With RPBE at r2SCAN's lattice, we obtain for C on O's site next to C on O's site in HfO2 (Pca21) (charge +2, at a 4-fold site of O, C1 symmetry) a C-C bond distance at the defect site of 1.267 angstrom.